Simulation summary

PBEsol gives the As_P defect (site 1 of 2) in SrV2P4O14 (#2) (site fraction 1/8) (remark: doubtful) a ΔE_sub of 4.00 eV. r2SCAN predicts that the Nb_i^{0} defect in K3HfNb2O9 (#164) (supercell size: 30 atoms) has a density of states within about 0.4 eV of the Fermi energy of 0.221 states/eV per atom. PBEsol predicts that the P_As defect (site 3 of 5) in In4Al4As5Sb3 (#8) (site fraction 1/10) (remark: doubtful: it relaxed to a cell whose proportions differ from the given one's by over 8%) has a theoretical energy of the lowest unoccupied state relative to the highest occupied state of 0.084 eV. LDA predicts that a sheet of Ni3GeTe2 (#194) (1L) has a density of states within about 0.2 eV of the Fermi energy of 0.560 states/eV per atom. HSE06 gives the Zn_Al defect in GaAl2BP4 (#38) (site fraction 1/8) (remark: doubtful: it includes the strain energy of another functional's geometry) a ΔE_sub of 1.66 eV. HSE06 gives TiIr3(0001) surface (#194) (8.8 Å thick) (remark: doubtful: it includes the strain energy of another functional's geometry) a specific surface energy of 2.70 J m-2. TM gives a neutral S vacancy (6-fold site) in Nb6SnS8 (P-3) (30-atom cell, from the pure elements) (remark: doubtful: it includes the strain energy of another functional's geometry) a formation energy of 3.36 eV. r2SCAN predicts that BaCuGe3(100) surface (#107) (4.5 Å thick) has a work function φ of 3.63 eV. HSE06 predicts that Ga6As5Sb (P3m1) has a theoretical largest Eg near the Fermi energy of 0.468 eV and a theoretical energy of the lowest unoccupied state relative to the highest occupied state of 0.468 eV. TASK predicts that a sheet of InGaSeTe (#156) (3L) (remark: doubtful) has an electron affinity of 4.63 eV. r2SCAN gives the Vac_As^{0} defect in In4N2AsSb (#25) (supercell size: 32 atoms) a density of states within about 0.4 eV of the Fermi energy of 0.153 states/eV per atom. SOGGA11 predicts that CaMnRuP2 (#22) has a total magnetic moment per atom of 0.12 μ_B/atom.